| formula | space group | case | method | result |
|---|---|---|---|---|
| 3R-CuLaO2 | - | - | GW (G0W0 from r²SCAN) | lowest photon energy hν with α ≥ 10 μm⁻¹ 3.776 eV; reflectance at 589 nm 14.70 %; n(589 nm) 2.243; k (589 nm) 0.000; n(193 nm) 2.059; k (193 nm) 0.701 |
| YFBr2 | P6_3/mmc, #194 | 2D sheet, 2 layers | HSE06+D3 | avg. NN distance r_NN 2.637 Å; z_max − z_min of the atomic positions 11.09 Å; average interlayer distance d 7.242 Å |
| ZrNi2Al5 | I4/mmm | (100) surface, 6.0 Å film | HSE06 | density of states N(E) averaged over approximately E_F ± 0.2 eV 0.276 states/eV per atom |
| Y2ScInN | P4/mmm | - | HSE06 | calculated electronic band gap 0.00 eV |